Calculated properties

Q: What does DFT-HSE06 give for defect chalcopyrite CdIn2Se4 (I-4)?
A: The Nv*K* (electrons, HSE06) is 0.9, the HSE06 electron effective mass along the lightest direction is 0.15 m₀, the me* (HSE06, heaviest direction) is 0.19 m₀, the minimum same-k energy spacing from the lowest conduction band to the next near the conduction band minimum in HSE06 is 1.78 eV, the assured electron complexity factor (HSE06) is 0.9 and the assured m*_DOS,e (HSE06) is 0.15 m₀.